Computed values

TMA/Au(111) (clean surface), coverage 0.86 per nm², intact / r²SCAN+rVV10 (remark: the real surface's reconstruction is left out) / shortest Al-Au bond length between adsorbate and surface: 2.63 Å / shortest C-Au bond length between adsorbate and surface: 2.23 Å / largest-magnitude change in Al-C bond length on adsorption (signed): 0.318 Å